crystal & symmetry & case & theory & theoretical electronic band gap [eV] & measured \\
\hline
Cd2I3Cl & R-3m & +1.6% biaxial strain in the (0001) plane, other dimensions held & PBE+D3(BJ) & 1.95 & - \\
wurtzite MgO & P63mc & - & GW (G₀W₀@LDA) & 6.12 & MgO (magnesia, Fm-3m): band gap 7.8 eV \\
Ag-Cu-Au-Sn compound AgCu₂AuSn₂ & I4mm & at 4.5 GPa & DFT-r2SCAN & 0.00 & - \\
Cs₂Ge₂Br₃I₃ & Pmmm & at 0.5 GPa & DFT (LDA) & 0.00 & - \\